Computed values

ordered Hg0.2Cd0.8Te (R3m, No. 160) by strained cells' stresses (r2SCAN+rVV10) → longitudinal modulus M passed to AMSET 61 GPa
Mo2TeSe3 (Pbcm), temperature: 300, bands: hse06, carriers: electrons, doping: 19 by AMSET without the carriers' screening of phonons (r2SCAN's bands fitted to HSE06's, with spin-orbit coupling) → AMSET thermopower at n = 10¹⁹ cm⁻³ and T = 300 K -376 μV/K
AsIO5 (Cc, No. 9), gap: HSE06, wavelength: 589, thickness: 500 by r2SCAN → calculated Kane energy E_P of the lowest direct interband transition 0.78 eV
Zn2Y5 (C2/c, No. 15) by r2SCAN → crystallographic density D_x 4.88 g/cm³, energy above the convex hull of competing phases 57 meV atom⁻¹, cohesive energy E_c 3.54 eV/atom, Fermi-level density of states 0.65 per eV per atom
FeCu8Y3Sr6O22 (P2/m, No. 10) by r2SCAN+U → bulk elastic modulus 141 GPa
PtCoAsO6 (P-31c, No. 163) by r2SCAN+U (remark: without scattering by electrons or spins; metallic, and in good metals electrons carry most of the heat; the lattice part leaves out scattering by electrons, so may be too high) → κ_ph,a (300 K, r2SCAN+U BTE) 16.70 W m⁻¹ K⁻¹, lattice thermal conductivity along the b axis at room temperature (BTE, r2SCAN+U) 16.70 W m⁻¹ K⁻¹, lattice thermal conductivity along the c axis at room temperature (BTE, r2SCAN+U) 8.48 W m⁻¹ K⁻¹, maximum directional κ_L at room temperature from the r2SCAN+U phonon Boltzmann transport equation 16.70 W m⁻¹ K⁻¹, directionally averaged isotopically pure lattice thermal conductivity κ_lat at room temperature from the Boltzmann transport equation with r²SCAN+U 14.00 W m⁻¹ K⁻¹
Ni6O7 (R-3), double counting: following, bands: r2scan, kelvin: 600 by r2SCAN+DMFT at 600 K → relative change in resistivity for a tenfold reduction in the assumed scattering rate 6 %, S²σ (paramagnetic, DMFT, T = 600 K) 0.1 μW/(cm K²), electronic contribution to the thermal conductivity of the paramagnetic phase at 600 K (DMFT) 4.2 W m⁻¹ K⁻¹
CoAl6 (Cmcm) by OFR2 → volume per atom 14.6 Å³ per atom
LaRh3Zn2 (P6/mmm) by r2SCAN, from the Fermi surface → average plasma frequency 4.27 eV
Ga3Nb5 (I4/mcm, No. 140), (321) surface by r2SCAN → work function φ 4.13 eV
YZrO3 (C2) by Boltzmann equation in r2SCAN → off-diagonal fraction κ_OD/κ_L at room temperature (BTE, r2SCAN) 29.00 %, lattice thermal conductivity anisotropy ratio κ_max/κ_min at room temperature (BTE, r2SCAN) 1.10, smallest principal value of the lattice thermal conductivity tensor at room temperature from the Boltzmann transport equation with r²SCAN 2.53 W m⁻¹ K⁻¹, mean relative phonon linewidth at room temperature (BTE, r2SCAN) 3.80 %, isotropic average of the lattice thermal conductivity tensor at room temperature (Boltzmann transport, r2SCAN meta-GGA) 2.66 W m⁻¹ K⁻¹
AlCdAgTe3 (I-42d, No. 122) by HSE06 → calculated energy band gap 1.79 eV
B2 MgSc by r2SCAN → formation enthalpy -0.04 eV/atom
CdBa (Pm-3m, No. 221), spin-orbit: if heavy by r2SCAN → ρ(300 K) for 8 nm × 8 nm wire (r2SCAN, SOC-corrected where applicable) 38.0 μΩ cm
Sn2SrO3 (Pnma, No. 62) by HSE06+D3 → formation enthalpy -1.87 eV/atom
ureyite (CrNaSi2O6) by r2SCAN+U (remark: without scattering by spins) → κ_ph,a (300 K, r2SCAN+U BTE) 7.76 W m⁻¹ K⁻¹, lattice thermal conductivity along the b axis at room temperature (BTE, r2SCAN+U) 8.29 W m⁻¹ K⁻¹, lattice thermal conductivity along the c axis at room temperature (BTE, r2SCAN+U) 12.15 W m⁻¹ K⁻¹, maximum directional κ_L at room temperature from the r2SCAN+U phonon Boltzmann transport equation 12.23 W m⁻¹ K⁻¹, directionally averaged isotopically pure lattice thermal conductivity κ_lat at room temperature from the Boltzmann transport equation with r²SCAN+U 9.40 W m⁻¹ K⁻¹
cadmium metagermanate (C2/c, No. 15) by r2SCAN → elastic shear modulus 40 GPa, tensile modulus 108 GPa
YSb5O14 (Pnma, No. 62) by r2SCAN → crystallographic density D_x 5.18 g/cm³, energy above the convex hull of competing phases 247 meV atom⁻¹, cohesive energy E_c 4.37 eV/atom
GeH4 (P212121) by HSE06+D3 → volume per atom 13.1 Å³ per atom
Ag7Te2Br3 (Cmc21) by AMSET without the carriers' screening of phonons (r2SCAN's bands fitted to HSE06's, with spin-orbit coupling) → μ_h (AMSET, 900 K) 1 cm²/Vs, (S²σ)_max for hole doping (AMSET, T = 900 K) 3.2 μW/(cm K²), Seebeck coefficient calculated with AMSET at 900 K and a hole concentration of 10¹⁹ cm⁻³ 535 μV/K, figure of merit zT at 900 K and optimal hole doping, using an assumed value of κ_l 0.25, second-best-axis μ_p at 900 K computed with AMSET 1 cm²/Vs, polar optical phonon scattering rate of holes in the pure crystal at 900 K 589.3 per ps
YWN2 (P-1), temperature: 300, grain: 20 by Boltzmann equation in r2SCAN+rVV10 → isotropic average of the lattice thermal conductivity tensor at room temperature (Boltzmann transport, r2SCAN meta-GGA) 14.87 W m⁻¹ K⁻¹, smallest principal value of the lattice thermal conductivity tensor at room temperature from the Boltzmann transport equation with r²SCAN 13.13 W m⁻¹ K⁻¹, lattice thermal conductivity anisotropy ratio κ_max/κ_min at room temperature (BTE, r2SCAN) 1.33, mean relative phonon linewidth at room temperature (BTE, r2SCAN) 0.62 %, off-diagonal fraction κ_OD/κ_L at room temperature (BTE, r2SCAN) 1.07 %, mean phonon thermal conductivity κ_ph at room temperature and 20 nm grain size calculated using r2SCAN with van der Waals corrections 5.05 W m⁻¹ K⁻¹
monoclinic Cu2SiS3 by r2SCAN's bands fitted to HSE06's (with spin-orbit coupling) → band-gap energy of the bands employed, from HSE06 with spin-orbit coupling (SOC) 2.51 eV
ZnPd6La2 (P-3m1, No. 164) by r2SCAN → elastic shear modulus 33 GPa, tensile modulus 91 GPa
InSiO3 (P-31m, No. 162) by PBEsol, with HSE06's band energies → acoustic phonon contribution to electron resistivity (to the nearest 5%) 0.00 %, electron transport relaxation time τ_e 34 fs, μ_e (best axis, full e–ph matrix elements) 210 cm²/Vs, absolute value of the Seebeck coefficient S at n = 10¹⁸ cm⁻³ (n-type, same model) 310 μV/K, m*_DOS (electrons, HSE06 bands) 0.36 m0, μ_e ⊥ c (tetragonal, trigonal or hexagonal) 140 cm²/Vs